[HISS] gallium on the arsenic site near the interface of Al2O3 on cation-terminated In0.5Ga0.5As(001), 2.6 Å into the In0.5Ga0.5As from interface 1, the upper cation-terminated (001) face of In0.5Ga0.5As against Al2O3, site bonded to 2 Ga + 2 In (remark: one site in one model; one charge is only metastable; includes a wider rearrangement of the stack; the same calculation in HSE06 missed its lab check): -1/-2 CTL relative to the In0.5Ga0.5As VBM = 1.13 eV